TiC/HfO2 (2.1 nm)/SiO2 (0.5 nm) gate stack with 3 vacancies in the oxygen plane, 4 vacancies in the contact plane and 2 O in the second plane | r2SCAN | threshold voltage: 0.172 V | log10 of the gate leakage current density: -3.48 A/cm² | effective metal work function: 4.37 eV
TiN/HfO2 (1.8 nm)/SiO2 (0.78 nm) with 1 Y in the cap plane | drift-diffusion with the PBEsol barrier (HSE06 oxide band edges) | threshold voltage: -0.366 V | sheet carrier concentration in the channel: 16.3 10¹²/cm²